With PBE0-D3(BJ)//ωB97X-D3(BJ), we obtain for gaseous Mo(acac)3⁺ (triplet, cation of: tris(acetylacetonato)molybdenum) (remark: the singlet is spin-contaminated, so the true gap is probably about twice this) a ΔE_elec(singlet − triplet) of 0.31 eV.